DFT results

crystal; system; method; remark; result
Mg/Ta co-substituted wurtzite AlN with cation-site fractions of 16.7% Mg and 8.33% Ta; (0001) film at 0% biaxial strain, one quasi-random Al36Mg8Ta4N48 cell; HSE06 on r²SCAN+rVV10 geometries; this method missed its lab check; computed band gap Eg (counting any defect levels) 3.17 eV
perovskite BaTiO3 with 3 Zr for Ti in 8 formula units; one quasi-random cell, stress-free, space group Cm; HSE06 on r²SCAN+rVV10 geometries; not checked against measurements; computed band gap Eg 4.13 eV
tetragonal P42/nmc ZrO2 with Mg substituting 6.25% of the cation sites and charge-compensating vacancies on 3.12% of the O sites; clamped to the polar phase's (111) plane at 0% biaxial strain, in its own lowest orientation, one quasi-random Zr30Mg2O62 cell; HSE06 on r²SCAN+rVV10 geometries; not checked against measurements; computed band gap Eg (counting any defect levels) 5.61 eV
barium-doped HfO2 in the polar Pca2_1 phase, Ba on 3.12% of cation sites with compensating V_O on 1.56% of O sites; (001) film at 0% biaxial strain, one quasi-random Hf31BaO63 cell, lowest unconstrained path found for polarization reversal in 32 formula units; HSE06 on r²SCAN+rVV10 geometries; -; computed band gap Eg (at the transition state) 5.54 eV
Sc-substituted wurtzite GaN (25% cation-site substitution); (0001) film at +2% biaxial strain, one quasi-random Ga36Sc12N48 cell; DFT (r2SCAN); the same calculation in HSE06 missed its lab check; computed band gap Eg (counting any defect levels) 2.52 eV
monoclinic (P21/c) Hf0.5Zr0.5O2 with Y on 18.8% of the cation sites and compensating vacancies on 4.69% of the O sites; stress-free, one quasi-random Hf13Zr13Y6O61 cell; hybrid DFT (HSE06); not checked against measurements; computed band gap Eg (counting any defect levels) 5.27 eV
polar Pca2₁ Hf0.5Zr0.5O2 with cation-site fractions of 3.12% La and 3.12% Ta; stress-free, one quasi-random Hf15Zr15LaTaO64 cell; DFT (PBEsol); not checked against measurements; computed band gap Eg (counting any defect levels) 3.68 eV
HfO2:Pb (3.12 cat%) in the monoclinic P21/c phase with compensating V_O on 1.56% of sites; stress-free, one quasi-random Hf31PbO63 cell; HSE06 on r²SCAN+rVV10 geometries; not checked against measurements; computed band gap Eg (counting any defect levels) 4.13 eV
TiO2 (anatase, 8 f.u. cell, 2 Ce in place of Ti); one quasi-random cell, stress-free, space group P-1; HSE06 on r²SCAN+rVV10 geometries; "not checked against measurements; the anatase cell is partly reconstructed"; computed band gap Eg 3.26 eV
(10-10)-plane 180° domain wall of wz-ZnS; the zigzag inversion boundary IDB*, at +4% biaxial strain across the polar axis; HSE06 on r²SCAN+rVV10 geometries; "not checked against measurements; small changes of the gap are unreliable"; "computed band gap Eg (of a single domain, on the supercell's k-mesh) 3.01 eV; computed band gap Eg (with the walls, on the supercell's k-mesh) 2.99 eV; VBM position relative to the single-domain VBM 0.02 eV; change in conduction band minimum from the single-domain value 0.00 eV"
P42/nmc tetragonal ZrO2 containing 3.12% lutetium and 3.12% niobium on the metal sites; stress-free, one quasi-random Zr30LuNbO64 cell; hybrid DFT (HSE06); not checked against measurements; computed band gap Eg (counting any defect levels) 5.10 eV
(100) 180° DW in polar Pca21-phase ZrO2; with the tetragonal pattern reversed and the polar layers in register, strained across the polar axis by -3% along a and 0% along b; HSE06 on r²SCAN+rVV10 geometries; not checked against measurements; "computed band gap Eg (of a single domain, on the supercell's k-mesh) 5.56 eV; computed band gap Eg (with the walls, on the supercell's k-mesh) 5.32 eV; VBM position relative to the single-domain VBM 0.11 eV; change in conduction band minimum from the single-domain value -0.12 eV"
(21-30)-plane 180° domain wall of wz-CdSe; an IDB* with a kink every 2½ cells, whose step moves those kinks; HSE06 on r²SCAN+rVV10 geometries; "not checked against measurements; small changes of the gap are unreliable"; "computed band gap Eg (of a single domain, on the supercell's k-mesh) 1.53 eV; computed band gap Eg (with the walls, on the supercell's k-mesh) 1.56 eV; VBM position relative to the single-domain VBM 0.00 eV; change in conduction band minimum from the single-domain value 0.03 eV"
tetragonal P42/nmc HfO2 with Ca substituting 9.38% of the cation sites and charge-compensating vacancies on 4.69% of the O sites; stress-free, one quasi-random Hf29Ca3O61 cell; r²SCAN+rVV10; "not checked against measurements; the tetragonal cell is distorted, and is tetragonal only on average; nearer to cubic than to tetragonal"; computed band gap Eg (counting any defect levels) 4.58 eV
HfO2:La (12.5 cat%) in the monoclinic P21/c phase with compensating V_O on 3.12% of sites; clamped to the polar phase's (001) plane at 0% biaxial strain, in its own lowest orientation, one quasi-random Hf28La4O62 cell; HSE06 on r²SCAN+rVV10 geometries; not checked against measurements; computed band gap Eg (counting any defect levels) 5.31 eV
tetragonal P42/nmc ZrO2 with Bi substituting 12.5% of the cation sites and charge-compensating vacancies on 3.12% of the O sites; stress-free, one quasi-random Zr28Bi4O62 cell; hybrid DFT (HSE06); "not checked against measurements; the tetragonal cell is distorted, and is tetragonal only on average"; computed band gap Eg (counting any defect levels) 4.44 eV
polar orthorhombic (Pca21) ZrO2 with Ti on 6.25% of the cation sites; clamped to the polar phase's (001) plane at -3% biaxial strain, in its own lowest orientation, one quasi-random Zr30Ti2O64 cell; HSE06 on r²SCAN+rVV10 geometries; not checked against measurements; computed band gap Eg (counting any defect levels) 4.76 eV
wurtzite AlN with B on 16.7% of the cation sites; stress-free, one quasi-random Al40B8N48 cell; hybrid DFT (HSE06); this method missed its lab check; computed band gap Eg (counting any defect levels) 5.75 eV
perovskite CaTiO3 with 2 Sn for Ti in 8 formula units; one quasi-random cell, stress-free, space group P21; HSE06 on r²SCAN+rVV10 geometries; not checked against measurements; computed band gap Eg 4.09 eV
Ta/N co-doped CaTiO3 perovskite (1 Ta replacing Ti and 1 N replacing O per 8 f.u.); lowest arrangement found, stress-free, space group P1; DD-PBE0 on r²SCAN+rVV10 geometries; not checked against measurements; computed band gap Eg 3.30 eV
HfO2:Mg (3.12 cat%) in the monoclinic P21/c phase with compensating V_O on 1.56% of sites; clamped to the polar phase's (001) plane at +1% biaxial strain, in its own lowest orientation, one quasi-random Hf31MgO63 cell; HSE06 on r²SCAN+rVV10 geometries; not checked against measurements; computed band gap Eg (counting any defect levels) 5.63 eV
polar orthorhombic (Pca2_1) HfO2, Y on 6.25% of cation sites, Ti on 3.12% of cation sites, compensating O vacancies on 1.56% of O sites; stress-free, one quasi-random Hf29Y2TiO63 cell; hybrid DFT (HSE06); not checked against measurements; computed band gap Eg (counting any defect levels) 4.42 eV
tetragonal P42/nmc ZrO2 with Ba substituting 6.25% of the cation sites and charge-compensating vacancies on 3.12% of the O sites; stress-free, one quasi-random Zr30Ba2O62 cell; DFT (r2SCAN); "not checked against measurements; the tetragonal cell is distorted, and is tetragonal only on average"; computed band gap Eg (counting any defect levels) 4.20 eV
m-phase ZrO2 (P21/c) containing indium at 3.12% and tantalum at 3.12% of all cations; stress-free, one quasi-random Zr30InTaO64 cell; hybrid DFT (HSE06); not checked against measurements; computed band gap Eg (counting any defect levels) 5.16 eV
polar orthorhombic (Pca2_1) HfO2, Al on 12.5% of cation sites, Ce on 6.25% of cation sites, compensating O vacancies on 3.12% of O sites; stress-free, one quasi-random Hf26Al4Ce2O62 cell, uniform polarization reversal with the polar and spacer layers swapping roles; HSE06 on r²SCAN+rVV10 geometries; -; computed band gap Eg (at the transition state) 3.60 eV
Ce-doped polar orthorhombic ZrO2 (Pca2₁) with Ce on 6.25% of cation sites; (001) film at +1% biaxial strain, one quasi-random Zr30Ce2O64 cell, uniform polarization reversal through the tetragonal structure; HSE06 on r²SCAN+rVV10 geometries; -; computed band gap Eg (at the transition state) 4.13 eV
P42/nmc tetragonal HfO2 containing 3.12% gadolinium and 3.12% tantalum on the metal sites; stress-free, one quasi-random Hf30GdTaO64 cell; hybrid DFT (HSE06); "not checked against measurements; the tetragonal cell is distorted, and is tetragonal only on average; 4f levels left out"; computed band gap Eg (counting any defect levels) 5.67 eV
perovskite-structured SrHfO3; (111) film at 0% biaxial strain, space group Pnma; DFT-LDA; not checked against measurements; computed band gap Eg 4.13 eV
tetragonal P42/nmc ZrO2 with Mg substituting 3.12% of the cation sites and charge-compensating vacancies on 1.56% of the O sites; clamped to the polar phase's (111) plane at -2% biaxial strain, in its own lowest orientation, one quasi-random Zr31MgO63 cell; DFT (r2SCAN); not checked against measurements; computed band gap Eg (counting any defect levels) 4.56 eV
4-layer WSe2 with AbA BcB AbA BcB stacking; sites lettered from the bottom, anions in capitals; HSE06 on r²SCAN+rVV10 geometries; not checked against measurements; computed band gap Eg 1.69 eV
tetragonal (P42/nmc) ZrO2 with Ge on 6.25% of the cation sites; clamped to the polar phase's (001) plane at -3% biaxial strain, in its own lowest orientation, one quasi-random Zr30Ge2O64 cell; DFT (PBEsol); not checked against measurements; computed band gap Eg (counting any defect levels) 4.15 eV
B-doped zinc-blende Al0.67Sc0.33N (12.5% of cations replaced); stress-free, one quasi-random Al26Sc16B6N48 cell; r²SCAN+rVV10; the same calculation in HSE06 missed its lab check; computed band gap Eg (counting any defect levels) 2.18 eV